Computed values

mBJ run on double perovskite Sr2AlTaO6 (space group Fm-3m) finished: CBM effective mass = 1.00 m0
r2SCAN+D3(BJ) run on AuCuBi2O2S2 (space group P-4m2) finished: CBM effective mass = 0.30 m0
WC run on PbMnCdF6 (space group #149) finished: CBM effective mass = 0.64 m0
PBEsol run on KRhS2 (space group #160) finished: CBM effective mass = 0.42 m0
PBEsol run on SnBi4S7 (space group #8), -1.5% uniaxial strain along [100] (remark: doubtful: the gap is so narrow that the bands may be inverted) finished: CBM effective mass = 0.19 m0
r2SCAN run on BeMg3S2Se2 (space group #160) finished: CBM effective mass = 0.27 m0
mBJ run on Cd3HgSe4 (space group #25) finished: CBM effective mass = 0.14 m0
mTASK run on Al8P5Sb3 (space group Amm2) (remark: doubtful) finished: CBM effective mass = 0.30 m0